Calculated properties

compound; case; method; force pulling the O back (at 58.15 fs) [eV/Å]; force pulling the O back (at 74.65 fs) [eV/Å]; force pulling the O back (at 92.65 fs) [eV/Å]
α-quartz SiO2(0001) with 9.7 geminal silanols per nm²; recoil ejection of O from the surface, outward normal impulse on the oxygen atom, bound to the surface via 2 silicon neighbors and recessed 1.51 Å from the highest atom, recoil energy 12.93 eV, one trajectory in a 1.44 nm² cell at 0 K; r2SCAN molecular dynamics; 0.45; 0.03; -0.01